First-principles data

crystal	system	method	average first-shell bond length of Ga [angstrom]
wurtzite-type GaN with magnesium substituted on 8.33% and tin on 8.33% of the cation sites	fully relaxed, single Ga40Mg4Sn4N48 SQS	r2SCAN+rVV10	1.948